DFT results

With r2SCAN meta-GGA, we obtain for an O atom (bonded to 1 In and 2 Ga; 3.39 Å from the defect) at interstitial H (charge -1; as H on metal; nearest metals In at 1.7 Å, Ga at 1.9 Å, Ga at 2.9 Å, In at 3.4 Å and In at 3.5 Å) in non-crystalline InGaZnO4 (remark: such values missed their lab check; a learned potential made the glass; usually not the lowest form at this charge) a ¹⁷O quadrupole coupling constant (C_Q) of 5.58 MHz and an EFG tensor asymmetry of 0.69.